{"compound": "sphalerite-type cadmium telluride", "method": "revPBE+D3", "high-frequency dielectric constant": 8.37, "measured": "electronic permittivity = 7.18 (zincblende)"}
{"compound": "inverse spinel copper ferrite", "space_group": "Imma, no. 74", "system": "based on the r²SCAN-rVV10 crystal structure", "method": "HSE06", "remark": "on the structure from r²SCAN+rVV10", "high-frequency dielectric constant": 5.47}